First-principles data

## reaction Ru(chd)* + O* → Ru(cyclo[CH2CHCHCHCHCH])* + OH* on Ru(0001), chd: 1,3-cyclohexadiene
harmonic transition-state theory on RPBE//rev-vdW-DF2 results
base-10 logarithm of the per-site forward rate constant in s⁻¹ at 200 °C and unit coverages: -0.3
base-10 logarithm of the per-site forward rate constant in s⁻¹ at 300 °C and unit coverages: 2.0
base-10 logarithm of the per-site forward rate constant in s⁻¹ at 400 °C and unit coverages: 3.7
log10 of the reverse rate constant in s⁻¹ at 300 °C, per site at unit coverages: 9.8

## the reaction CH3CH(CH3)OH* → CH3C(CH3)OH* + H* on Mo(110)
harmonic transition-state theory on RPBE//rev-vdW-DF2 results
decadic logarithm of the forward rate coefficient in s⁻¹ at 200 °C: 2.6
decadic logarithm of the forward rate coefficient in s⁻¹ at 300 °C: 4.4
decadic logarithm of the forward rate coefficient in s⁻¹ at 400 °C: 5.7
log10 of the reverse rate constant in s⁻¹ at 300 °C, per site at unit coverages: 5.3
log₁₀ of the surface reaction probability per collision from the gas phase at 300 °C: -11.7

## acetylacetonate release Ir(C2H4)(acac)* → Ir(C2H4)* + acac* on iridium (111), acac: acetylacetonate
harmonic transition-state theory on optB88-vdW//rev-vdW-DF2 results
remark: the same calculation in rev-vdW-DF2 missed its lab check on barriers; no saddle, and the path may rise further
decadic logarithm of the forward rate coefficient in s⁻¹ at 200 °C: 9.3
decadic logarithm of the forward rate coefficient in s⁻¹ at 300 °C: 10.2
decadic logarithm of the forward rate coefficient in s⁻¹ at 400 °C: 10.8
log10 of the reverse rate constant in s⁻¹ at 300 °C, per site at unit coverages: 10.0

## decomposition of surface-bound BHOC(CH3)(CHC(CH3)(O)) to adsorbed acetylacetonate and adsorbed BH on rhodium (111), acac: acetylacetonate
harmonic transition-state theory on r²SCAN+rVV10//rev-vdW-DF2 results
remark: the same calculation in rev-vdW-DF2 missed its lab check on barriers; the slab's lower magnetic state isn't used
decadic logarithm of the forward rate coefficient in s⁻¹ at 200 °C: 0.0
decadic logarithm of the forward rate coefficient in s⁻¹ at 300 °C: 2.4
decadic logarithm of the forward rate coefficient in s⁻¹ at 400 °C: 4.0
log10 of the reverse rate constant in s⁻¹ at 300 °C, per site at unit coverages: 7.2

## *SiH2Br2 → *SiHBr2 + *H on t-MoSi2(112) (tetragonal phase, Si-terminated)
harmonic transition-state theory on RPBE//rev-vdW-DF2 results
remark: the reactant is unbound in this method, so this means little
decadic logarithm of the forward rate coefficient in s⁻¹ at 200 °C: 8.2
decadic logarithm of the forward rate coefficient in s⁻¹ at 300 °C: 8.8
decadic logarithm of the forward rate coefficient in s⁻¹ at 400 °C: 9.3

## decomposition of CH3CH2CH3* into CH3CH2CH2* and H* over Ni/Si-terminated NiSi(010) (lattice constants ordered b < a < c)
harmonic transition-state theory on optB88-vdW//rev-vdW-DF2 results
remark: the same calculation in rev-vdW-DF2 missed its lab check on barriers
decadic logarithm of the forward rate coefficient in s⁻¹ at 200 °C: -1.1
decadic logarithm of the forward rate coefficient in s⁻¹ at 300 °C: 1.1
decadic logarithm of the forward rate coefficient in s⁻¹ at 400 °C: 2.7
log10 of the reverse rate constant in s⁻¹ at 300 °C, per site at unit coverages: -2.6
log₁₀ of the surface reaction probability per collision from the gas phase at 300 °C: -10.8

## Cl transfer to the surface, SiCl2OC(CH3)(CHC(CH3)(O))* → SiClOC(CH3)(CHC(CH3)(O))* + Cl*, on Si-terminated NiSi2(111)
harmonic transition-state theory on rev-vdW-DF2 results
remark: this method missed its lab check on barriers
decadic logarithm of the forward rate coefficient in s⁻¹ at 200 °C: 5.7
decadic logarithm of the forward rate coefficient in s⁻¹ at 300 °C: 6.9
decadic logarithm of the forward rate coefficient in s⁻¹ at 400 °C: 7.7
log10 of the reverse rate constant in s⁻¹ at 300 °C, per site at unit coverages: 5.9